First-principles data

When Cs2InBr5 in I4mm is calculated with GGA-PBEsol, the volume is 40.2 Å³ per atom.